Computed values

At the GGA-PBEsol level, ZrPtSi (No. 62) (-3% biaxial strain in the (001) plane) (remark: without LO-TO splitting) shows a maximum zone-center phonon frequency (no LO-TO splitting) of 403 cm^-1.

According to BLYP, L10 CoNi (remark: doubtful: it includes the strain energy of another functional's geometry) has an E − E(R-3m ordering) of -3.884 meV/atom.

At the PBE0 level, Li2In2SiGe3O12 (No. 1) shows a calculated direct band gap of 5.356 eV.

At the GGA-PBE level, Al2CS (R3m) (remark: without LO-TO splitting) shows a maximum zone-center phonon frequency (no LO-TO splitting) of 718 cm^-1.

According to HSE06@PBE, InAl3O6 (No. 8) (+1% biaxial strain in the (001) plane) has a calculated band gap Eg of 4.74 eV.

At the r²SCAN+D3(BJ) level, Sn2GeSe6 (No. 162) (+2.4% biaxial strain in the (0001) plane) shows an energy relative to the unstrained structure of 11.97 meV/atom and an average in-plane stress (tensile positive) of 3.076 GPa.

According to GLLB-SC, Cd3ZnS3Se (Pm) (+2.25% uniaxial strain along [010], other dimensions held) has an electron effective mass m* of 0.15 m_e.

According to GGA-PBEsol, Sn4Se5S3 (No. 8) (-1% biaxial strain in the (010) plane) (remark: doubtful: the gap is so narrow that the bands may be inverted) has an electron effective mass m* of 0.32 m_e.